First-principles data

r2SCAN, against HSE06's band edges run on Cu2Al2TeS3 in C2, interstitial Br finished: donor ionisation energy (E_C − E_D) = 1.70 eV, acceptor ionization energy = 0.68 eV, deepest defect level measured from the nearest band edge = 0.68 eV
DFT (r2SCAN) run on Ti3VN in P2/m finished: mean surface energy of the equilibrium morphology = 2.10 J/m2, Wulff area ratio A_{hkl}/A_total for the dominant form = 22 %, Wulff shape flatness = 1.02, particle elongation (Gibbs–Wulff construction) = 1.01, sphericity of the Wulff shape = 0.93, E_form (5 nm NP) = -0.573 eV atom⁻¹
r2SCAN+rVV10 run on Sc5HfN5 in #12 finished: particle elongation (Gibbs–Wulff construction) = 1.03, Wulff shape flatness = 1.03, Wulff area ratio A_{hkl}/A_total for the dominant form = 34 %, mean surface energy of the equilibrium morphology = 1.665 J/m2, E_form (5 nm NP) = -1.851 eV atom⁻¹, sphericity of the Wulff shape = 0.81
DFT (r2SCAN) run on Cu4ZrTe4 in I-42m finished: net spin moment = 0.00 μB/atom
DFT (r2SCAN) run on Ca2Co2I in #194 finished: bulk modulus K = 49 GPa
r2SCAN+rVV10 run on Bi2TeBr in #166 finished: net spin moment = 0.00 μB/atom
DFT (r2SCAN) run on HfCoZn in #63, (130) surface plane finished: r²SCAN adsorption energy of F = -2.364 eV
hybrid DFT (HSE06) run on silver zinc pyrophosphate (Ag2ZnP2O7) in #136 finished: calculated VBM–CBM gap = 4.04 eV
DFT (r2SCAN) run on HoNiSi2 in Cmcm, (001) surface, no spin finished: specific surface energy = 1.51 J/m2
RPBE run on NbMn2 in P63/mmc, (10-10) surface finished: H adsorption energy (RPBE) = -0.86 eV, E_ads of CH3 (RPBE) = 0.08 eV, energy of adsorption of H minus that of CH3 using the Hammer–Hansen–Nørskov revised PBE (RPBE) functional = -0.93 eV
r2SCAN+U run on Ni17O4(AsO6)2(AsO4)4 in P2/m, neutral O vacancy finished: total magnetic moment change ΔM upon vacancy formation = 0.00 μ_B
DFT (r2SCAN) run on Na2Ti2As2O in I4/mmm finished: calculated minimum direct band gap = 0.32 eV
r2SCAN+rVV10 run on Cu2SiTe3 in #9, (110) surface plane finished: specific surface energy = 0.50 J/m2
DFT (r2SCAN) run on ScVO3 in #73 finished: formation energy = -3.23 eV atom⁻¹
hybrid DFT (HSE06) run on Hg4Cd6SnSe12 in P-42m finished: calculated energy gap including spin-orbit interaction = 0.95 eV
DFT (r2SCAN) run on anti-ThCr2Si2-type La2BiO2, species: Bi finished: energy to give off solid Bi = 1.52 eV per Bi atom, first-step mass loss due to Bi release = 13.4 %
r2SCAN+rVV10 run on AgAlTeSe in #24 finished: net spin moment = 0.00 μB/atom
DFT (r2SCAN) run on Cu3AsTe4 in #121 finished: lowest antisite pair formation energy = 0.97 eV
r2SCAN0 run on RbSr23Zr4O32 in #65 (remark: the magnetic order is undecided) finished: net spin moment = 0.02 μB/atom
DFT (r2SCAN) run on AgZn2BO4 in #82 finished: shear modulus μ = 44 GPa, tensile modulus = 123 GPa
hybrid DFT (HSE06) run on Pb7Ni8AlI8O48 in #1 finished: ρ = 6.52 g/cm³, energy above the convex hull of competing phases = 42 meV per atom
NEVPT2 run on α-zinc molybdate finished: d–d excitation energy to the ³T_2(F) state of nickel(II) = 0.96 eV, d–d excitation energy to the ³T_1(F) state of nickel(II) = 1.64 eV, Ni(II) ³T1(P) d–d band energy = 3.28 eV
r2SCAN+rVV10 run on Ba3InAs3 in #62 finished: formation energy = -1.23 eV atom⁻¹
DFT (r2SCAN) run on Hf2Ge in #140 finished: particle elongation (Gibbs–Wulff construction) = 1, Wulff shape flatness = 1.059, mean surface energy of the equilibrium morphology = 2.09 J/m2, E_form (5 nm NP) = -0.403 eV atom⁻¹, sphericity of the Wulff shape = 0.96
the study of adsorption in HSE06+D4 (starting from r2SCAN's structures) run on shandite-type Pd3Pb2Se2, (0001) surface plane finished: ΔE_ads(OH) at the HSE06-D4 level = 0.34 eV, HSE06+D4 adsorption energy of oxygen = 2.28 eV, difference in adsorption energies (O minus OH) at the HSE06-D4 level = 1.94 eV
r2SCAN+rVV10, against HSE06's band edges run on Te2SeO7 in #31, germanium-on-selenium substitution finished: acceptor ionization energy = 1.40 eV, deepest defect level measured from the nearest band edge = 1.40 eV, peak emission energy E_em of the defect = 2.21 eV, classical carrier capture barrier ΔE_b = 1.27 eV
DFT (r2SCAN) run on Hf3TiN4 in R-3m finished: net spin moment = 0.00 μB/atom
r2SCANh run on ZnNiSi2O6 in #15 (remark: the magnetic order is undecided) finished: net spin moment = 0.00 μB/atom
DFT (r2SCAN) run on Ag2P3 in #12 finished: cell volume per atom = 19.6 A^3/atom
DFT (r2SCAN) run on HgGa4Sb4Te in #160 finished: ρ = 6.05 g/cm³, energy above the convex hull of competing phases = 7 meV per atom, E_coh = 2.64 eV atom⁻¹
DFT (r2SCAN) run on La3Ge5 in #43 finished: formation energy = -0.86 eV atom⁻¹
r2SCAN+rVV10 run on NH4BAsO4F in #9 finished: ρ = 2.80 g/cm³, energy above the convex hull of competing phases = 27 meV per atom, E_coh = 4.40 eV atom⁻¹